Calculations on the reaction Si3H8(g) → SiH(SiH3)2* + H* (dissociative adsorption) at two neighbouring rebonded atoms at a step's foot (bare Si and bare Si) on stepped Si(001)-(2×1) with rebonded SB steps, H-terminated except at the reaction site (4.73 nm² surface cell) with rev-vdW-DF2//r2SCAN+rVV10 (remark: not checked against measurements) yield an E_ads before reaction (negative = bound) of -0.81 eV and a reaction energy ΔE, separated reactants → product of -2.78 eV.
Calculations on an S atom (in Cl2HMoOS; bonded to H and Mo; accepting an H bond from O) of the adsorbed product of the step O-MoOCl3* + H2S → O-MoOCl2(SH)* + HCl (earlier: MoOCl4 binds at O-H and loses Cl as HCl) on low-cristobalite SiO2 (101) facet terminated by single silanols at 4.9/nm² (surface coverage 0.61 nm⁻²) with r2SCAN ΔSCF on r2SCAN+rVV10 geometries (remark: its lab check passed, but had no case like this; the product may have lower forms) yield a S 2p3/2 binding energy (referenced to the vacuum level of the adsorbate-free surface, calibrated to one measured line) of 168.38 eV.
With r2SCAN+rVV10, we obtain for MoO2Cl2 adsorbed on a full inhibitor layer of diethyl sulfide (bound by Et2S → C2H5S* + C2H5*; 2.6 per nm²), less one molecule per cell, on bare Mo(110) (1.54 nm² cell) (remark: not checked against measurements; the reference layer relaxed to a lower form) a molecular adsorption energy (negative if bound) of -4.45 eV.
Calculations on the elementary step Ti(NH2)I2* → Ti(NH)I2* + H* at the N/Ti-terminated (100) surface of TiN with harmonic transition-state theory on optB88-vdW//rev-vdW-DF2 (remark: the same calculation in rev-vdW-DF2 missed its lab check on barriers) yield a log10(k_f/s⁻¹) at 200 °C of 3.4, a log10(k_f/s⁻¹) at 300 °C of 5.0, a log10(k_f/s⁻¹) at 400 °C of 6.2 and a log10 k_b (s⁻¹ per site, unit coverages) at 300 °C of 6.2.
With HSE06 on r2SCAN geometries, we obtain for an In atom (bonded to 6 O; 2.66 Å from the defect) at interstitial H (charge -1; as a hydroxyl; nearest metals Ga at 2.4 Å, In at 2.5 Å, Zn at 2.6 Å, In at 2.7 Å and Zn at 2.7 Å) in amorphous InGaZnO4 (cooled at 270 K/ps) (remark: such values missed their lab check, which had only other elements; a learned potential made the glass; it may ionize in a larger cell; metals trap two of the electrons, and in HSE06 such forms are almost never as stable as charge +1; includes a lasting rearrangement of the glass; the sign means little, as η is near 1) a ¹¹⁵In C_Q of -182 MHz.
With PBEsol ΔSCF on r2SCAN+rVV10 geometries, we obtain for an I atom (in HfI2; bonded to Hf, and to Hf of the surface; accepting an H bond from O) of the adsorbed product of the step O-H* + O-HfI3* → (O)2HfI2* + HI (earlier: HfI4 binds at O-H and loses I as HI) on hydroxylated monoclinic HfO2(-111), with 2.3 terminal OH and 2.3 bridging OH per nm² (coverage 0.76 per nm²) (remark: not checked against measurements; the product may have lower forms) an I 3d5/2 core-level shift (CLS) from the line of I bound to Hf in gas-phase HfI4 of -2.20 eV.
Calculations on a surface Al atom (bonded to 6 Ni and 2 Al, and to N of the adsorbate; 0.4 Å above the adsorbate-free surface's top heavy atom) beside intact adsorbed Sn(NMe2)4 on clean NiAl(110) slab (surface coverage 1.08 nm⁻²) with PBEsol ΔSCF on r2SCAN+rVV10 geometries (remark: its lab check passed, but had no case like this; partly dissociated, with a bond stretched by over 18%; its calibration, in a metal, may not carry over) yield an E_B(Al 2p3/2) (E_F = 0, calibrated to one experimental line) of 72.69 eV.
With optB88-vdW//rev-vdW-DF2, we obtain for the reaction CH3CHCHC* → CH2CHCHC* + H* on Si-terminated ZrSi2(021) (axes c < a < b) (remark: the same calculation in rev-vdW-DF2 missed its lab check) an activation barrier relative to the adsorbed reactant of 1.40 eV.
With DD-r2SCAN, we obtain for P_Si-H_i in β-silicon nitride (overall spin moment 0 μB when the defect charge is +2, 1 μB when it is +1, metastable arrangement when it is +2) (remark: a lower electronic state was found; it has rearranged away from the named sites; one charge is never the lowest (negative U); the pair isn't bound at some charges; one vibration describes it poorly; from an extrapolated curve; such values missed their lab check) a Huang–Rhys factor S for relaxation in charge state +1 from the geometry of charge state +2 of 38.
With RPBE, we obtain for interstitial nitrogen (N_i) diffusion in cobalt in No. 225 (FM state, at the energy maximum along the 3D migration path, N 4-fold coordinated to Co) a Bader charge on N of -0.94 e, a QTAIM atomic basin volume of N of 7.8 Å³, a μ(N) of 0.07 μB and a net magnetic moment change vs. the perfect lattice of -3.7 μB.
With r2SCAN with semicore states, we obtain for an O atom (bonded to 1 In and 2 Zn at 1.86 to 2.02 Å) in amorphous In-Zn-O with In:Zn = 1:1 (pristine structure from quench run 1) (remark: such values missed their lab check; a learned potential made the glass) a NQCC C_Q for ¹⁷O of 4.16 MHz.
Calculations on tetragonal-phase (P4mm) BaTiO3(001) with RuO2-terminated SrRuO3(001) top and bottom contacts shorted together (17 cation planes thick, ending in BaO, cubic perovskite SrRuO3 strained to fit the film, abrupt single-domain model, with Sr in place of all the outermost cations at its top interface, polarized toward the top interface, at the interface that the polarization points away from) with r2SCAN+rVV10 (remark: not checked against measurements) yield a height of the first electrode layer above the film's outermost cations of 2.06 Å, an out-of-plane buckling of the electrode's atomic layer adjacent to the film of 0.09 Å, a total Bader charge in the interface-side half of the electrode slab of -1.12 e/nm², an average net charge on the film's outermost oxygen atoms from Bader analysis of -1.17 e and a maximum height of the film's O atoms above its outermost cation plane of 0.03 Å.
Calculations on the gas-phase dissociation Ru(PhEt) → Ru + PhEt (PhEt: ethylbenzene) with PBE0-D3(BJ)//ωB97X-D3(BJ) (remark: not checked against measurements; an atom's spin-orbit lowering may be too small) yield a 0 K bond dissociation energy of 1.80 eV.
Calculations on H interstitial in amorphous In-Ga-Zn-O (In:Ga:Zn = 1:2:1) (defect charge -1, H bridging Ga and Zn at 1.58 and 2.03 Å respectively, H to nearest O 2.44 Å) with r2SCAN (remark: a learned potential made the glass; this method's wavenumbers just missed their lab check) yield a maximum harmonic vibrational wavenumber of H of 1812 cm⁻¹ and a Bader charge of H of -0.41 e.
Calculations on a surface O atom (bonded to Zn, and to Hf of the adsorbate; 0.6 Å above the adsorbate-free surface's top heavy atom) beside the adsorbed product of the step O-H* + HfCl4 → O-HfCl3* + HCl on hydroxylated w-ZnO(0001) with a bridging OH coverage of 5.6 nm⁻² (surface coverage 0.92 nm⁻²) with r2SCAN on r2SCAN+rVV10 geometries (remark: the slab has an unscreened polarization field; the product may have lower forms) yield a Bader charge on O in the ground state of -1.18 e and a Bader charge of O with the core hole (hole charge included) of -0.72 e.
Calculations on an N atom (in N2; bonded to N, and to Rh of the surface) of reacted N2O (split into N2 (on Rh) and O (on Rh)) on pristine Rh(111) (surface coverage 1.01 nm⁻²) with RPBE ΔSCF on r2SCAN+rVV10 geometries (remark: not checked against measurements; other products may be lower) yield a ΔE_B(N 1s) vs. N bonded to N in N2O(g), Φ of the adsorbate-free surface added of -3.01 eV.
Calculations on AlMe3 adsorbed on W(110), with half a layer of O in threefold hollows (2×1) (adsorbed as the whole molecule, 0.88 per square nanometre) with r2SCAN+rVV10 (remark: not checked against measurements; at best metastable, as a reacted form is lower in r2SCAN+rVV10) yield an energy of adsorption from one-half of an isolated hexamethyldialuminum molecule of -0.79 eV.
Calculations on C_O-F_O in HZO in No. 7 (ordered alloy, ground-state structure in each charge state) with DD-r2SCAN (remark: not checked against measurements) yield a V_rel (q = -1, E_F = VBM) of 7.2 Å³, a relaxation volume for q = -1, E_F at the CBM of 5.0 Å³, a dΔE_f/dε for (001) in-plane biaxial strain (positive in tension), q = -1, ε_F = 0 at the VBM of -106 meV/% and a ∂E_form/∂ε for [100] uniaxial loading with free lateral relaxation, tensile strain positive, charge -1, Fermi energy at the VBM of 7 meV/%.
Calculations on cluster of 5 Ta atoms on Ru(0001) (not reacted with the substrate) with r2SCAN+rVV10 (remark: this method missed its lab check; the program warned about an electronic state) yield an energy of the heaped or upright form less the flat-lying form of 1.54 eV.
Calculations on dissolved Ag in tungsten mononitride in No. 221 (rich limits from the elemental reference phases or the onset of spontaneous vacancy formation, neglecting secondary compound phases) with RPBE on r2SCAN geometries (remark: not checked against measurements) yield an equilibrium interstitial diffusion activation energy Q in the W-rich limit, measured from its lowest-energy site of 4.31 eV and an equilibrium interstitial diffusion activation energy Q in the N-rich limit, measured from its lowest-energy site of 4.73 eV.
With r2SCAN on HSE06 geometries, we obtain for a vacancy of Si next to interstitial H in 4H-SiC in P63mc (4H polytype, charge -2, spin 1/2, on the quasi-cubic site of Si, about C1 symmetry, nucleus: C with 3 Si at 1.78 to 1.79 Å, 3.39 Å from the atom with the most spin) a N↑ − N↓ in the atom's Voronoi cell of 0.072 electrons.
Calculations on O3(ads) on Cu(111) with r2SCAN+rVV10//rev-vdW-DF2 (remark: the same calculation in rev-vdW-DF2 missed its lab check on binding energies; some starts fell apart, so it may be short-lived) yield a harmonic ΔG_ads at 200 °C, 10 Pa of -1.75 eV, a harmonic ΔG_ads at 300 °C, 10 Pa of -1.50 eV and a harmonic ΔG_ads at 400 °C, 10 Pa of -1.25 eV.
With r2SCAN on r2SCAN+rVV10 geometries, we obtain for a free-standing (10-10) film of 4 cation layers cut from hexagonal (P-3m1) La2O3 (Miller indices referred to a 3.9 × 3.9 × 6.1 Å cell, clean surface) (remark: not checked against measurements; it may have no barrier to the lower form; only metastable) a surface formation energy (mean of both faces) of 1.4 J/m², an energy relative to the bulk hexagonal (P-3m1) phase of 533.3 meV per cation and an absolute vacuum-level difference between the two surfaces of 0.03 eV.